At the r2SCAN+SOC level, AgInBi(0 0 1) surface in #71 (t_film = 5.9 Å) shows a calculated VBM–CBM gap of 0.00 eV.

According to BLYP, the (001) surface of VB3 in C2/m (11.0 Å film) has a calculated VBM–CBM gap of 0.00 eV.